Calculations on the Ta(W) defect (next to 3 S and 3 Se) in trigonal WMoSSe3 [P3m1, no. 156] (on 1 of 6 sublattice sites) with PBE (remark: doubtful) yield a M_tot per cell of 0.000 μ_B and a largest local spin magnetic moment μ_spin of 0.000 μ_B.

Calculations on a 2D sheet of rhombohedral BiSbI6 [R3, no. 146] (3L) with PBE+D3(BJ) (remark: doubtful: the result may have an error that comes from the set-up or the analysis) yield an electron band mass of 0.37 m0.

With PBE+SOC, we obtain for a (001)-oriented surface of rocksalt LaTe [Fm-3m, no. 225] (film 13.0 angstroms in thickness) an E_vac − EF of 2.95 eV.

Calculations on a (100)-oriented surface of orthorhombic ordered Mg0.2Zn0.8S [Imm2, no. 44] (film 7.6 angstroms in thickness) with LDA yield an E_vac − E_VBM of 6.34 eV.

With PBE+D3(BJ), we obtain for a 2D sheet of monoclinic TiSnSe4 [C2/m, no. 12] (2L) a near-Fermi-level density of states (DOS, window half-width ≈ 0.2 eV) of 0.229 states/eV per atom.

With PBEsol, we obtain for orthorhombic HfZr2GeO8 [Pmmm, no. 47] an atomic volume of 11.9 A^3/atom.

Calculations on a sheet of PbTl2GeTe2 [R3m] (2 layers) with PBE+D3(BJ) yield a near-Fermi-level density of states (DOS, window half-width ≈ 0.2 eV) of 0.129 states/eV per atom.

Calculations on a (001)-oriented surface of FeB-type TiSi [Pnma, no. 62] (film 7.5 angstroms in thickness) with PBE yield a surface energy of 2.41 J m-2.